DFT results

r²SCAN run on tetragonal PtPd9Bi2 (space group P4/mmm), neutral Bi interstitial, 24-atom simulation cell (remark: doubtful: the result may have an error that comes from the set-up or the analysis) finished: max. displacement of host atoms = 2.510 Å
r²SCAN run on tetragonal Sc2MnPt9 (space group P4/mmm), neutral H interstitial, 24-atom simulation cell finished: max. displacement of host atoms = 0.042 Å
r²SCAN run on rhombohedral K2PbCr2O8 (space group R-3m), neutral Pb interstitial, 26-atom simulation cell finished: max. displacement of host atoms = 0.575 Å
GGA-PBEsol run on AmOCl (space group P4/nmm), neutral Cu interstitial, 24-atom cell finished: max. displacement of host atoms = 0.079 Å